Q: What does r²SCAN give for scandium indium aluminum nitride (Sc₄InAl₂N₇) [R3̄m, No. 166] (at 3 GPa)?
A: The change in volume is -1.308 %.

Q: What does GGA-PBEsol give for Au5Zn4Ge [P4/mmm] (at 4 GPa)?
A: The change in volume is -2.756 %.

Task: estimate the r²SCAN result for Tl4Se5Te [I4/m] (at 0.5 GPa).
Answer: change in volume -1.296 %

Task: estimate the HSE result for In₄Ga₃P₃As₄ [R3m, No. 160] (at 3 GPa).
Answer: change in volume -3.903 %